[r²SCAN+rVV10 with independent particles and HSE06's gap] TaVH2Se4 (P-6m2), gap: HSE06, wavelength: 589, thickness: 500: electronic contribution to the relative permittivity at the independent-particle level = 11.24
[r²SCAN with independent particles and HSE06's gap] LuUO4 (P4/mbm), gap: HSE06, wavelength: 589, thickness: 500: electronic contribution to the relative permittivity at the independent-particle level = 4.90
[r²SCAN with independent particles and HSE06's gap] YTeI (Pmmn), gap: HSE06, wavelength: 589, thickness: 500: electronic contribution to the relative permittivity at the independent-particle level = 6.11
[r²SCAN+rVV10 with independent particles and HSE06's gap] CsPbBiBr6 (P2_1), gap: HSE06, wavelength: 589, thickness: 500: electronic contribution to the relative permittivity at the independent-particle level = 4.59